Q: What does PBEsol give for yttrium at the calcium position in cubic perovskite RbCaH₃ (25% Y) (remark: doubtful)?
A: The total spin magnetic moment of the cell is 0.111 μ_B and the largest atomic spin magnetic moment is 0.019 μ_B.

Q: What does PBEsol give for selenium at the oxygen position in rhombohedral Sr₄IrO₆ (space group R-3c, #167) (1 in 24)?
A: The total spin magnetic moment of the cell is 4 μ_B and the largest atomic spin magnetic moment is 0.536 μ_B.

Q: What does r2SCAN give for Pb substituting for Rh in ScZnRhO4 (space group Imma) (1 in 4) (remark: doubtful: the moment doesn't fit the electron count, so bands are partly filled on this k-mesh)?
A: The total spin magnetic moment of the cell is 0.875 μ_B and the largest atomic spin magnetic moment is 0.147 μ_B.

Task: estimate the MGGAC result for ruthenium at the rhodium position in cubic K₂NaRhF₆ (space group Fm-3m, #225) (1 in 4).
Answer: total spin magnetic moment of the cell 1 μ_B and largest atomic spin magnetic moment 0.815 μ_B

Q: What does optB88-vdW give for ruthenium at the tin position in L12 Pd₃Sn (space group Pm-3m, #221) (1 in 8) (remark: doubtful: the moment doesn't fit the electron count, so bands are partly filled on this k-mesh)?
A: The total spin magnetic moment of the cell is 3.494 μ_B and the largest atomic spin magnetic moment is 2.034 μ_B.

Task: estimate the LDA result for indium at the tin position in cubic CaSnF₆ (space group Fm-3m, #225) (1 in 4).
Answer: total spin magnetic moment of the cell 1 μ_B and largest atomic spin magnetic moment 0.096 μ_B

Q: What does SCAN+rVV10 give for manganese at the tungsten position in trigonal TaWMo₃N₅ (space group P3m1, #156) (1 in 4) (remark: doubtful)?
A: The total spin magnetic moment of the cell is 3.615 μ_B.

Task: estimate the OFR2 result for a neutral missing strontium atom (site 2 of 2) in tetragonal Sr₅Cu₂O₈ (space group I4/mmm, #139) (45-atom cell) (remark: doubtful: the moment doesn't fit the electron count, so bands are partly filled on this k-mesh).
Answer: total spin magnetic moment of the cell 1.797 μ_B and largest atomic spin magnetic moment 0.186 μ_B